initially clean, siloxane-terminated α-quartz SiO₂(0001) surface after adsorption of 7.0 HBr molecules per nm², 1.44 nm^2 surface supercell; r2SCAN+rVV10 (remark: a rebuilt layer, which a real surface needn't reach); conduction band minimum of the slab's upper half relative to vacuum -1.77 eV